Computed values

Task: estimate the HSE06 hybrid DFT result for the arsenic vacancy (V_As) close to the interface of gallium-terminated GaAs(001) with HfO$_2$ (interface 1 (HfO$_2$ on the upper cation-terminated (001) face of GaAs), 7.6 Å into GaAs, bonded to 4 Ga) (remark: one site in one model; a metastable level; this method missed its lab check).
Answer: +1/0 trap level above the GaAs valence band edge 0.67 eV, thermodynamic transition level (+1/0), energy below the conduction band edge of GaAs 0.58 eV, E(+1/0) − E$_V$, with E$_V$ of amorphous HfO$_2$ 2.82 eV, trap depth below the conduction band of amorphous HfO$_2$, +1/0 transition 2.74 eV, 0/-1 trap level above the GaAs valence band edge 0.53 eV and thermodynamic transition level (0/-1), energy below the conduction band edge of GaAs 0.72 eV